Computed values

SCAN gives rhombohedral Zr3ON in No. 161 a density of states within about 0.4 eV of the Fermi level of 0.414 states/eV per atom. GAM predicts that a Sn_Ti center in B2 TiRu (substitution level 1/16) has a density of states within about 0.4 eV of the Fermi level of 0.261 states/eV per atom. vdW-DF2 predicts that a La_i (q = 0) center in orthorhombic La3Pd in No. 63 (24-atom supercell) has a density of states within about 0.4 eV of the Fermi level of 1.297 states/eV per atom. r2SCAN predicts that a S_P center (next to 3 Nb and 3 Ti) in trigonal TiNb3C2P2 in No. 156 (substitution level 1/8) has a density of states within about 0.4 eV of the Fermi level of 0.302 states/eV per atom. LDA gives a Mg_Ag center in cubic AgCu4Bi in No. 216 (substitution level 1/4) (remark: doubtful) a density of states within about 0.4 eV of the Fermi level of 0.249 states/eV per atom. HISS predicts that a P_Te center (next to 4 Ag and 2 Bi) in monoclinic Ag3BiTe4 in No. 12 (substitution level 1/12) has a density of states within about 0.4 eV of the Fermi level of 0.368 states/eV per atom. SOGGA11 gives a Sn_Rh (q = 0) center (site 1 of 3) in tetragonal Sr2Rh4AgSn3 in No. 115 (30-atom supercell) a density of states within about 0.4 eV of the Fermi level of 0.544 states/eV per atom. PBEsol+SOC predicts that tetragonal Hf3Ge2 in No. 127 has a density of states within about 0.4 eV of the Fermi level of 0.680 states/eV per atom. r2SCAN+rVV10 predicts that a neutral Co-on-Ni antisite (next to 2 Co, 6 Fe and 4 Ni) in Fe2CoNi3 in Cmmm (36-atom cell) has a density of states within about 0.4 eV of the Fermi level of 0.554 states/eV per atom, a spin polarisation near the Fermi level of -53.98 %, a net spin moment of the cell of 59.08 μB and a largest spin moment on one atom of 3.044 μB. HSEsol predicts that a V_Nb (q = 0) center in tetragonal Nb2PtPd9 in No. 123 (24-atom supercell) (remark: doubtful) has a density of states within about 0.4 eV of the Fermi level of 0.457 states/eV per atom. rSCAN gives an As_Si center in trigonal Y3Ag3Si2Ge in No. 157 (substitution level 1/6) a density of states within about 0.4 eV of the Fermi level of 0.197 states/eV per atom. HSE12s gives orthorhombic Zr2Ru3PdSi3 in No. 38 a density of states within about 0.4 eV of the Fermi level of 0.432 states/eV per atom. HSE06 gives hexagonal Mg7Sb in No. 187 (remark: doubtful) a density of states within about 0.4 eV of the Fermi level of 0.329 states/eV per atom. SG4 gives a V_Ni (q = 0) center in rhombohedral Sc4Pd2NiZn in No. 166 (32-atom supercell) a density of states within about 0.4 eV of the Fermi level of 0.781 states/eV per atom. HSE06 gives rhombohedral Ir3Al4 in No. 166 a density of states within about 0.4 eV of the Fermi level of 0.338 states/eV per atom. HSE06 predicts that a V_Sn (q = 0) center in tetragonal SrAg6Sn2 in No. 123 (36-atom supercell) has a density of states within about 0.4 eV of the Fermi level of 0.293 states/eV per atom. rSCAN predicts that tetragonal Y2Pd3Ga4Al in No. 115 has a density of states within about 0.4 eV of the Fermi level of 0.467 states/eV per atom. HSE06 gives a V_Ba (q = 0) center (site 1 of 2) in hexagonal Ba2IrO6 in No. 186 (54-atom supercell) a density of states within about 0.4 eV of the Fermi level of 0.454 states/eV per atom. r2SCAN+SOC predicts that vanadium incorporated on the W sublattice (site 1 of 5) in orthorhombic TaW5Mo in No. 42 (doped with 5% vanadium) has a density of states within about 0.4 eV of the Fermi level of 0.421 states/eV per atom. r2SCAN predicts that a N_i (q = 0) center in tetragonal CrNi14Cu in No. 123 (32-atom supercell) has a density of states within about 0.4 eV of the Fermi level of 1.121 states/eV per atom, a spin polarisation near the Fermi level of -48.97 %, a net spin moment of the cell of 22.1 μB and a largest spin moment on one atom of 2.632 μB. r2SCAN-L predicts that Pt substituting for Pd (9-fold site) in Pd3Te2 in Cmcm (16.7% Pt) has a density of states within about 0.4 eV of the Fermi level of 0.531 states/eV per atom. HSE06 predicts that a Ga_Si center (site 1 of 4) in triclinic Sn4Si4C3Ge5 in No. 1 (substitution level 1/8) has a density of states within about 0.4 eV of the Fermi level of 0.067 states/eV per atom. PBEsol predicts that HfScAs in Pmm2 has a density of states within about 0.4 eV of the Fermi level of 0.707 states/eV per atom. PBEsol predicts that In substituting for Au in Be12Au in I4/mmm (1 in 4) has a density of states within about 0.4 eV of the Fermi level of 0.252 states/eV per atom. HSE06 predicts that an O_i (q = 0) center in rhombohedral Y8As4PSe3 in No. 166 (32-atom supercell) has a density of states within about 0.4 eV of the Fermi level of 0.200 states/eV per atom. HSE06 predicts that a V_Cr (q = 0) center in hexagonal W3Cr2N5 in No. 187 (40-atom supercell) (remark: doubtful: the cells may be in different spin or electronic states, so their differences needn't come from the stated change) has a density of states within about 0.4 eV of the Fermi level of 0.258 states/eV per atom. optB88-vdW predicts that hexagonal BaGa in No. 194 has a density of states within about 0.4 eV of the Fermi level of 0.931 states/eV per atom. HSE06 gives an As_Ru center in tetragonal Ru2Al3 in No. 139 (doped with 10% arsenic) a density of states within about 0.4 eV of the Fermi level of 0.254 states/eV per atom. PBEsol predicts that Au substituting for Ag (4-fold site) in CaAg5F8 in I-4 (1 in 10) has a density of states within about 0.4 eV of the Fermi level of 0.233 states/eV per atom. PBEsol predicts that a Cd_Mg center (site 1 of 2) in hexagonal Mg2La in No. 194 (substitution level 1/24) has a density of states within about 0.4 eV of the Fermi level of 1.074 states/eV per atom. HISS gives D1a MoNi4 a density of states within about 0.4 eV of the Fermi level of 0.521 states/eV per atom. PBEsol gives In substituting for Rh in VRh in P4/mmm (1 in 16) a density of states within about 0.4 eV of the Fermi level of 0.988 states/eV per atom.